Computed values

Li2NiMn3O8 (R-3m)
functional: PBE
crystallographic density Dx: 4.38 g/cm3
energy above the convex hull of competing phases: 14 meV per atom
cohesive energy (E_coh): 4.92 eV/atom
DOS at EF: 0.05 per eV per atom

Cs3LuCl6 (I4/m)
functional: an optimally tuned hybrid (PBE-based, with a spin-orbit correction)
calculated Eg,dir − Eg,fund (OT hybrid functional): 0.13 eV

Rb2Sc2SnSe5 (P21/m), gap: HSE06, wavelength: 589, thickness: 500
functional: r2SCAN+rVV10
calculated Kane energy at the minimum direct band gap: 0.43 eV

MgAg2Sn (Fm-3m)
functional: PBE
formation energy per atom: -0.1 eV/atom

Na3Al3Sb4 (I-43d)
functional: r2SCAN
magnetic moment: 0.0 μB per atom

ZnB2O4 (Pc)
functional: r2SCAN
atomic volume: 8 Å³/atom

ScV2Ga4 (I4/mmm)
functional: PBE
formation energy per atom: -0.4 eV/atom

Tl2BaHgI6 (P21/m)
functional: r2SCAN+rVV10
magnetic moment: 0.0 μB per atom